Calculated properties

Task: estimate the r²SCAN+D3(BJ) result for the point defect S$_\text{N}$ in Hf$_{2}$CN (space group I4$_{1}$/amd) (1-in-8 replacement) (remark: doubtful: it includes the strain energy of another functional's geometry).
Answer: substitution energy 2.26 eV

Task: estimate the GGA-PBEsol result for the point defect Lu$_\text{Sr}$ in SrCeI$_{4}$ (space group C2/c) (1-in-4 replacement).
Answer: substitution energy 2.76 eV

Q: What does PBEsol+D3(BJ) give for the point defect Sb$_\text{Se}$ in Cd$_{4}$AsSe$_{2}$I (space group I-42m) (1-in-8 replacement) (remark: doubtful: it includes the strain energy of another functional's geometry)?
A: The substitution energy is 1.98 eV.

Task: estimate the LDA result for the point defect N$_\text{C}$ in UB$_{2}$C (space group R-3m) (1-in-6 replacement) (remark: doubtful: it includes the strain energy of another functional's geometry).
Answer: substitution energy -1.97 eV

Q: What does BEEF-vdW give for the point defect Mo$_\text{Zr}$ in Sc$_{2}$ZrN$_{3}$ (space group P-3m1) (1-in-4 replacement)?
A: The substitution energy is 3.04 eV.

Task: estimate the BEEF-vdW result for the point defect Ni$_\text{W}$ in 2H-tungsten diselenide (space group P6$_{3}$/mmc) (1-in-18 replacement) (remark: doubtful: it includes the strain energy of another functional's geometry).
Answer: substitution energy 3.40 eV

Q: What does PET-MAD-S 1.6 (machine-learned potential) give for the point defect Ga$_\text{Ti}$ in dititanium carbide (Ti$_{2}$C) (space group I4$_{1}$/amd) (1-in-16 replacement)?
A: The substitution energy is 2.20 eV.

Q: What does LDA give for the point defect Si$_\text{Sn}$ in ordered BeSnP$_{1.5}$As$_{0.5}$ (space group C2) (1-in-12 replacement) (remark: doubtful: it includes the strain energy of another functional's geometry)?
A: The substitution energy is -0.34 eV.

Task: estimate the LDA result for the point defect Sc$_\text{La}$ (next to 4 Ag, 6 La and 4 Zn) in La$_{4}$AgZn$_{3}$ (space group P4/mmm) (1-in-16 replacement) (remark: doubtful: it includes the strain energy of another functional's geometry).
Answer: substitution energy -0.03 eV

Q: What does PET-OMAD-S (machine-learned potential) give for the point defect Y$_\text{Hf}$ in ScHf$_{2}$Pt$_{9}$ (space group P4/mmm) (1-in-8 replacement)?
A: The substitution energy is 0.38 eV.

Task: estimate the PET-OMat-S (machine-learned potential) result for the point defect As$_\text{Se}$ (next to 3 Cu and 1 Hf) in Cu$_{2}$HfSe$_{2}$Te (space group P-1) (1-in-8 replacement).
Answer: substitution energy 1.57 eV

Task: estimate the vdW-DF-C09 result for Cd substituting for Al in AuAl (space group Cmcm) (1 in 12) (remark: doubtful: it includes the strain energy of another functional's geometry).
Answer: substitution energy 0.55 eV